Calculations on a (100)-oriented film of SrCdGeTe4 (about 13 Å thick (on the ordered crystal's own axes)) with DFT (PBE) yield a cell length a of 6.987 Å, a b-axis length of 8.396 Å, an average nearest-neighbour interatomic distance of 2.783 Å and a distance between the outermost atomic planes of 11.55 Å. With DFT (PBEsol), we obtain for a Fe dopant on a Pt site in diplatinum silicide [Fmmm, #69] (under +1.2% of biaxial strain in the (110) plane, 1 in 16) a cell length a of 5.499 Å, a b-axis length of 5.622 Å, a c-axis length of 6.022 Å, an average distance from the dopant site to its 10 nearest neighbors of 2.664 Å and a lattice volume change on a per-atom basis of -0.377 %. With DFT (PBEsol), we obtain for Pb4SSeTe2 [P-1, #2] a cell length a of 4.399 Å, a b-axis length of 7.612 Å, a c-axis length of 7.618 Å, a density of 8.251 g/cc, an average nearest-neighbour interatomic distance of 3.049 Å and an average distance d_avg from Pb to the 6 nearest atoms of 3.113 Å. With DFT (PBEsol), we obtain for Zr substituting for Y in hcp Y [P63/mmc] (1 in 36) a cell length a of 3.584 Å, a c-axis length of 5.554 Å, an average distance from the dopant site to its 12 nearest neighbors of 3.457 Å and a lattice volume change on a per-atom basis of -0.995 %.